First-principles data

When ZrS3 (zirconium sulfide) (P21/m) is calculated with GFN1-xTB (tight binding) (remark: doubtful: it relaxed to a cell whose proportions differ from the given one's by over 8%; without LO-TO splitting), the ω_max(Γ) is 478 cm⁻¹. Experiment gives it a highest zone-centre phonon of 527 cm⁻¹ (298 K, Ag mode, Raman).
We ran rVV10 on YIrH6 (yttrium iridium hydride) (R-3m) (remark: doubtful) and found that its average electron effective mass is 0.69 mₑ.
We ran MACE-MPA-0 (machine-learned potential) on CoSi (cobalt silicide) (Immm) ([010], [001] shear strain component = +2.25%) and found that its minimum optical phonon frequency ω_min at the Γ point (imaginary modes negative) is 110.1 cm⁻¹.
When CoB (cobalt boride) (P63/mmc) (in the IrB lattice) is calculated with r²SCAN, the magnetization M is 0.0 μ_B/atom.
We ran LDA on Zn4CdSeTe4 (R3m) and found that its volume per atom is 27 Å³/atom.
We ran PET-OMat-S (machine-learned potential) on B3P2Sb (Imm2) (pressurized to 6 GPa) and found that its lattice thermal conductivity (κxx + κyy + κzz)/3 at 300 K is 164.6 W/m-K and its direction-averaged lattice contribution to the thermal conductivity at 300 K with every element isotopically pure is 182.8 W/m-K.
We ran PBEsol on MgCa2AsClI2 (Pm) and found that its formation energy is -1.4 eV/atom.
We ran PET-OMat-S (machine-learned potential) on intermetallic Au3Sn (P63/mmc) and found that its volume per atom is 20 Å³/atom.